Calculated properties

With PET-OMAD-S+D3(BJ) (machine-learned potential), we obtain for YAlIn2N4 in R-3m (remark: doubtful: the cell and its end members may not have kept one structure) an E_mix (ref. YIn₃N₄ and YAl₃N₄, both R-3m) of 71.65 meV per atom.